| Formula | Symmetry | System | Method | Remark | Substitution energy [eV] |
|---|---|---|---|---|---|
| YB6 | Pm-3m | N substituting for B, 1 in 48 | GGA-PBEsol | doubtful | 1.92 |